DFT results

formula; system; functional; remark; isotropic Ga-69 hyperfine coupling constant of the atom with the largest spin density, charge state -1 [MHz]
Ge-for-Ga substitution at a Ga dangling bond with three N back-bonds near the interface of SiO2 on polar Al0.25Ga0.75N surfaces; depth 0.5 Å in Al0.25Ga0.75N from interface 1 between metal-polar (0001) Al0.25Ga0.75N and SiO2; HSE06; "one site in one model; this method missed its lab check"; 4174.6